{"compound": "a free-standing (100) film of 6 cation layers cut from monoclinic (P21/c) ZrO2", "system": "with 2 H2O taken up on each face per 28 Å² cell", "method": "one-shot HSE06 on r2SCAN+rVV10 orbitals and geometries", "remark": "not checked against measurements", "formation energy relative to monoclinic P21/c bulk and gas-phase H2O at 0 K [meV per cation]": -4.9}
{"compound": "a free-standing (110) film of 8 cation layers cut from monoclinic (P21/c) HfO2", "system": "with 4 H2O taken up on each face per 38 Å² cell", "method": "r2SCAN on r2SCAN+rVV10 geometries", "remark": "not checked against measurements", "formation energy relative to monoclinic P21/c bulk and gas-phase H2O at 0 K [meV per cation]": -190.5}